According to LDA, a two-dimensional (2D) nanosheet of GeO (germanium monoxide) (remark: doubtful) has a harmonic mean of the directional hole effective masses of 2.937 m0.
At the GFN1-xTB (tight binding) level, HfGeSi4N8 (R3m, rhombohedral) (-3% biaxial strain parallel to (10-10)) shows a harmonic mean of the directional hole effective masses of 1.109 m0, an E_strained − E_unstrained of 26.52 meV atom⁻¹ and a mean in-plane stress σ_∥ (positive = tensile) of -15.42 GPa.
At the vdW-DF-cx level, TaIrO4 (P2_1/c, monoclinic) (remark: doubtful: the gap is so narrow that the bands may be inverted) shows a harmonic mean of the directional hole effective masses of 1.056 m0.
At the PBEsol level, Sc2SnHfO6 (R-3, rhombohedral) (at a pressure of 3 GPa) shows a harmonic mean of the directional hole effective masses of 1.595 m0.
At the mBJ level, ordered Sn0.25Si0.75O2 (C2, monoclinic) (remark: doubtful) shows a harmonic mean of the directional hole effective masses of 7.180 m0.
At the PBE+D3(BJ) level, Zn4S3O (Cm, monoclinic) (+1.2% biaxial strain parallel to (010)) shows a harmonic mean of the directional hole effective masses of 0.385 m0, an E_strained − E_unstrained of 2.058 meV atom⁻¹ and a mean in-plane stress σ_∥ (positive = tensile) of 1.680 GPa.
At the rev-vdW-DF2 level, SiBr4 (P21/c) (+1.5% uniaxial strain along [001], other dimensions held) shows a harmonic mean of the directional hole effective masses of 2.418 m0, an E_strained − E_unstrained of -0.071 meV atom⁻¹ and a uniaxial stress σ (positive in tension) of 0.189 GPa.
According to TASK, PtP2 (platinum diphosphide) (C2/c, monoclinic) (remark: doubtful: the k-points may have missed a band edge, or a crossing of bands) has a harmonic mean of the directional hole effective masses of 0.537 m0.